Within r2SCAN, MnNbTaW in Imm2, no. 44 is found to have a density of states within about 0.4 eV of the Fermi level of 0.628 states/eV per atom and a highest zone-centre vibration of the computed cell of 241.8 cm⁻¹.
Within r2SCAN+SOC, Al2Au4BiSb2Sn3 in I-42m, no. 121 is found to have a density of states within about 0.4 eV of the Fermi level of 0.375 states/eV per atom.
Within rVV10, AlCaCd2Ga in C2, no. 5 is found to have a density of states within about 0.4 eV of the Fermi level of 0.343 states/eV per atom.
MgInGa4O8 in F-43m was studied in PBEsol, where its density of states within about 0.4 eV of the Fermi level equals 0.091 states/eV per atom.
Within WC, Cd8Ni3Pd in Pm-3m, no. 221 (lattice parameters set to Ni3PdIn8 values) (remark: doubtful) is found to have a density of states within about 0.4 eV of the Fermi level of 0.461 states/eV per atom.
hcp Ag in P63/mmc was studied in SCAN+rVV10, where its density of states within about 0.4 eV of the Fermi level equals 0.279 states/eV per atom.
Sn7Ge4Si in P3m1 (+2.4% biaxial strain in the (0001) plane, other dimensions held) was studied in PBEsol, where its density of states within about 0.4 eV of the Fermi level equals 0.140 states/eV per atom, its energy relative to the unstrained cell equals 11.71 meV/atom and its mean in-plane stress, positive in tension equals 2.533 GPa.
Al2EuPdZn in Fmm2, no. 42 was studied in HSE06, where its density of states within about 0.4 eV of the Fermi level equals 0.472 states/eV per atom, its spin polarisation near the Fermi level equals 2.67 % and its largest spin moment on one atom equals 6.966 μB.
Cu5In in P2/m, no. 10 was studied in PBEsol (remark: doubtful: it relaxed to a cell whose proportions differ from the given one's by over 8%), where its density of states within about 0.4 eV of the Fermi level equals 0.321 states/eV per atom and its highest zone-centre vibration of the computed cell equals 240.4 cm⁻¹.
AuSnSb in F-43m was studied in LDA (VWN) (remark: doubtful), where its density of states within about 0.4 eV of the Fermi level equals 0.353 states/eV per atom.
Within r2SCAN+SOC, Ga4HfSb4Ti3 in I4mm, no. 107 is found to have a density of states within about 0.4 eV of the Fermi level of 0.714 states/eV per atom and an energy of mixing from TiGaSb and HfGaSb in the P4/nmm structure of 7.744 meV/atom.
In2PdPt in Immm, no. 71 was studied in PBEsol, where its density of states within about 0.4 eV of the Fermi level equals 0.351 states/eV per atom.
RuGe in Pnma (on the lattice of NiGe) was studied in OFR2, where its density of states within about 0.4 eV of the Fermi level equals 0.793 states/eV per atom.
In3PdPt2Zn3Zr3 in Imm2, no. 44 was studied in BEEF-vdW, where its density of states within about 0.4 eV of the Fermi level equals 0.382 states/eV per atom.
Within HSE06, Ta2NbCN2 in Ama2 (on the lattice of Ta2VCN2) is found to have a density of states within about 0.4 eV of the Fermi level of 0.170 states/eV per atom.
AlGaSe4Y6 in C2/m, no. 12 (+1.5% biaxial (001) strain at constant perpendicular cell length) was studied in HSE06, where its density of states within about 0.4 eV of the Fermi level equals 0.197 states/eV per atom, its energy relative to the unstrained cell equals 5.416 meV/atom and its mean in-plane stress, positive in tension equals 2.266 GPa.
N4Nb3Zr in Pm-3m, no. 221 was studied in PBEsol, where its density of states within about 0.4 eV of the Fermi level equals 0.452 states/eV per atom.
Ca2ScAg3 in P4/mmm was studied in r2SCAN+D3(BJ)-ATM, where its density of states within about 0.4 eV of the Fermi level equals 0.673 states/eV per atom.
GePbSe8Sn2 in P2/m, no. 10 ([100]–[010] shear strain: +3%) was studied in SCAN+rVV10, where its density of states within about 0.4 eV of the Fermi level equals 0.500 states/eV per atom.
Ba2Sr2InGa3Al4 in I4mm was studied in rev-vdW-DF2, where its density of states within about 0.4 eV of the Fermi level equals 0.365 states/eV per atom.
Ti8PbGe3 in Imm2 (at 5 GPa) was studied in PBEsol, where its density of states within about 0.4 eV of the Fermi level equals 0.798 states/eV per atom.
Cu2O3Sr in Pmmn, no. 59 was studied in optB88-vdW, where its density of states within about 0.4 eV of the Fermi level equals 0.297 states/eV per atom.
delta-H2Y was studied in HSE06, where its density of states within about 0.4 eV of the Fermi level equals 0.186 states/eV per atom.
Within HISS, FePt2Zr in C2/m, no. 12 is found to have a density of states within about 0.4 eV of the Fermi level of 0.351 states/eV per atom, a spin polarisation near the Fermi level of 4.89 % and a largest spin moment on one atom of 3.314 μB.